Crystal, Case, Theory, Remark, Result
β-Si3N4(0001) with surface densities of 6.0 nm⁻² for NH2 and 6.0 nm⁻² for NH, "loss peak (mostly the scissor of NH2 bonded to Si) in the infrared difference spectrum (after less before, reacting groups only, field normal to the surface, 20 cm-1 line width) of the step N-H* + SiH2I2 → N-SiH2I* + HI, 1.5 nm² cell", r²SCAN+rVV10, not checked against measurements; the product may have lower forms, "infrared intensity lost (per cell, as that of one line of the same height) 30 km/mol"
elementary step *SiN → *N + *Si on the Si-terminated tetragonal MoSi2(112) surface, -, r²SCAN+rVV10//rev-vdW-DF2, not checked against measurements; the surface itself rearranges, reaction energy (each species adsorbed separately) -0.02 eV
substitutional P on the Ni site at the Σ3 (112)[1-10] symmetric tilt grain boundary of CsCl-type NiAl, one solute atom per 0.80 nm², DFT-r2SCAN, not checked against measurements, segregation energy from a substitutional site in bulk NiAl (negative if bound) (most stable site) -0.80 eV
amorphous In-Ga-Zn oxide (In:Ga:Zn = 3:1:2), "O atom (bonded to 2 In, 1 Ga and 1 Zn; 3.03 Å from the defect) at an O vacancy holding two H (charge +2; as one H on metal and a hydroxyl; the missing O was bonded to 1 In, 1 Ga and 2 Zn; nearest metals Zn at 1.7 Å, Ga at 2.0 Å, Zn at 2.1 Å, In at 3.0 Å and Ga at 3.4 Å)", LAK on r²SCAN geometries, such values missed their lab check; a learned potential made the glass; includes a lasting rearrangement of the glass, quadrupole coupling C_Q of ¹⁷O 3.52 MHz
a-In–Ga–Zn–O with cation ratio In:Ga:Zn = 1:1:2, "O atom (neighbours Ga at 1.82 Å (which has 4 O), Zn at 1.89 Å (4 O), Zn at 1.92 Å (3 O); 2.69 Å from the defect) at interstitial H (charge 0; as H on metal; nearest metals Zn at 1.6 Å, Zn at 2.1 Å, Zn at 2.8 Å, Zn at 3.2 Å and In at 3.3 Å)", DFT-r2SCAN, a learned potential made the glass; the structure isn't a minimum in HSE06; this form is never the stable one in HSE06, net s spin on the atom (in its PAW sphere) 0.005 electrons; net p spin on the atom (in its PAW sphere) 0.067 electrons
TiO2 (anatase), "(001) film at 0% biaxial strain, space group I41/amd, the ideal anatase cell's axes a ≤ b", DFT (LDA), the same calculation in PBEsol on the r2SCAN+rVV10 structure missed its lab check, optical permittivity along a 6.90; optical permittivity along b 6.90; optical permittivity along c 6.28
the gas-phase reaction MgCl(NMe2) → MgCl + NMe2, -, PBE0-D3(BJ), not checked against measurements, bond dissociation enthalpy at 298 K 256.3 kJ/mol; reaction entropy at 298 K and 1 bar 161 J/(mol K)
H2 adsorbed on Ru(0001) precovered with 2.5 chd per nm², "1.59 nm² cell, chd: 1,3-cyclohexadiene", rev-vdW-DF2, an adsorbed state may be short-lived, net Bader charge on the adsorbate -0.07 e; work function change on adsorption 0.00 eV; highest harmonic wavenumber of the adsorbate 2165 cm-1
CH2CHCH2* + O* → CH2CHCH* + OH* step on the (211) surface of Ir, -, harmonic transition-state theory on r²SCAN+rVV10//rev-vdW-DF2, the same calculation in rev-vdW-DF2 missed its lab check on barriers, "log10 of the forward rate constant in s⁻¹ (200 °C, per site at unit coverages) -5.7; log10 of the forward rate constant in s⁻¹ (300 °C, per site at unit coverages) -2.4; log10 of the forward rate constant in s⁻¹ (400 °C, per site at unit coverages) -0.1; log10 of the backward rate constant in s⁻¹ (300 °C, per site at unit coverages) -0.5"
"SiOCH, modeled as methylated amorphous SiO2 with 2.8 Si-CH3 and 1.4 OH per nm²", "reaction O-H* + Ru(tmm)(CO)3 → O-Ru(CO)3(tmm·H)* (Ru(tmm)(CO)3 = tricarbonyl(trimethylenemethane)ruthenium) at a full inhibitor layer of acetic acid (bound by AcOH + OH* → C2H3O2* + H2O; 0.7 per nm²), 1.45 nm² cell", HSE06-D3(BJ)//r²SCAN+rVV10, not checked against measurements; one patch of a glass that a learned potential made; the slab may have a lower form, "transition-state energy (relative to the separated reactants) 2.13 eV; activation barrier (from the adsorbed state) 2.71 eV; shift of the transition-state energy by the inhibitor (inhibited less uninhibited surface, each at its best site) 1.69 eV; reaction energy (from the separated reactants to the adsorbed products) 1.16 eV"
water-induced Si–O bond scission in aqueous Si(OSiH3)F2-OSiH3 (a molecular model of SiO2), "3 further explicit waters, in pure water, associative path", ωB97M-V/SMD//B3LYP-D4, this method missed its lab check, electronic energy of the third intermediate relative to the separated reactants (adduct) -17.5 kJ/mol; electronic energy of the fourth transition state relative to the separated reactants (Si-O breaks) -12.4 kJ/mol; electronic energy of the product complex relative to the separated reactants -23.8 kJ/mol
Si substituting for Zr at the 180° domain wall on (010) in ferroelectric orthorhombic (Pca2_1) ZrO2, "with the tetragonal pattern kept and the polar layers in register, charge 0, defect at (0, 0, 0) of the non-polar parent's cell, one defect per 54 Å² of wall, wall moving with oxygen staying in its cation tetrahedron", PBEsol on r²SCAN+rVV10 geometries, not checked against measurements, barrier for the same area of wall without the defect 0.098 eV
InGaZnO4 with an amorphous structure, "O atom (bonded to 1 In, 1 Ga and 1 Zn; to 1 In, 2 Ga and 1 Zn without the defect; 2.78 Å from the defect) at an O vacancy holding one H (charge -1; as H on metal; the missing O was bonded to 3 In and 1 Ga; nearest metals In at 2.1 Å, In at 2.3 Å, Ga at 2.4 Å, In at 2.6 Å and Ga at 3.7 Å)", LAK on r²SCAN geometries, "such values missed their lab check; a learned potential made the glass; metals trap two of the electrons, and in HSE06 such forms are almost never as stable as charge +1", quadrupole coupling C_Q of ¹⁷O 4.07 MHz
PH3 on freestanding 1L-WSe2, "coverage 0.66 per nm², intact", HSE06-D3//r²SCAN+rVV10, not checked against measurements, adsorption energy (negative if bound) -0.31 eV
"monoclinic HfO2(-111), hydroxylated (2.3 nm⁻² terminal OH, 2.3 nm⁻² bridging OH, 2.3 nm⁻² H2O)", "etch step *Hf + *OH + HF(g) → *Hf-F + H2O(g) (HF turning OH into H2O), 1.31 nm² cell", r²SCAN+rVV10, -, Bader charge of the reacting O atom at the transition state -1.28 e; Bader charge of the reacting F atom at the transition state -0.79 e; Bader charge of the reacting H atom at the transition state 0.71 e
bare TiN(100) vs. amorphous SiO2 (4.1 OH nm⁻²), "initial uptake of tricarbonyl(trimethylenemethane)ruthenium after the inhibitor aniline (100 Pa; a layer with a one-molecule gap in each cell wherever it stays), precursor at 10 Pa", transition-state theory on optB88-vdW//r²SCAN+rVV10 (no better than guessing on published processes), "r2SCAN+rVV10 missed its lab check on sticking probabilities; first steps on ideal surfaces, not a film's selectivity; one patch of a glass that a learned potential made; the limits are for a further step that takes 1 s or no time; the reference surface relaxed to a lower form; the slab has a lower form; this approach missed its lab check on selectivity; uptake on TiN(100) is rough", lower limit of log10 of the uptake rate on TiN(100) over that on SiO2 (150 °C) -12.8; lower limit of log10 of the uptake rate on TiN(100) over that on SiO2 (250 °C) -12.8; lower limit of log10 of the uptake rate on TiN(100) over that on SiO2 (350 °C) -12.7; upper limit of log10 of the uptake rate on TiN(100) over that on SiO2 (150 °C) -4.7; upper limit of log10 of the uptake rate on TiN(100) over that on SiO2 (250 °C) -1.8; upper limit of log10 of the uptake rate on TiN(100) over that on SiO2 (350 °C) 0.4